Computed values

## Ta8Nb3 [C2/m], (001) surface plane, 10.9 Å film
HISS results
vacuum work function: 3.76 eV

## PtB (platinum monoboride) [I4/mmm], (100) surface plane, 7.6 Å film
HSE results
vacuum work function: 5.06 eV

## Nb2CrRuN2 [P4mm], (110) surface plane, 6.4 Å film
HSE results
vacuum work function: 3.74 eV

## TaNi4Ga [C2/m], (100) surface plane, 8.5 Å film
optB88-vdW results
vacuum work function: 4.55 eV

## CaNiAgGe [P4/nmm], (100) surface plane, 9.8 Å film
HSE results
vacuum work function: 3.33 eV

## TiNbAlN [P-6m2], (11-20) surface, 4.5 Å film
HSE results
vacuum work function: 3.64 eV

## LaPdGeP [P4/nmm], (100) surface plane, 6.2 Å film
vdW-DF-cx results
vacuum work function: 3.48 eV

## Ti2Pt3Zn2 [R-3m], (0001) surface plane, 19.9 Å film
optPBE-vdW results
vacuum work function: 4.56 eV